Computed values

Ba<sub>2</sub>CuO<sub>2</sub>F [R-3m, rhombohedral], hole carriers; HSE06 with spin–orbit coupling (remark: The holes are so heavy that they may hop rather than move in bands, which the calculation assumes); Seebeck coefficient at 300 K (doping 1e+18 per cm³): 839 μV/K; Seebeck coefficient at 300 K (doping 1e+19 per cm³): 641 μV/K; Seebeck coefficient at 300 K (doping 1e+20 per cm³): 442 μV/K; Seebeck coefficient at 300 K (doping 1e+21 per cm³): 243 μV/K